First-principles data

Formula & Space group & Functional & Result \\
\hline
AlLi$_2$TeI$_3$ & Cm & HSE06 & theoretical direct gap E$_g$^dir 3.38 eV \\
HgTiB$_2$O$_6$ & R$\bar{3}$ & r2SCAN+D4 & total magnetic moment per atom 0.0 Bohr magnetons per atom \\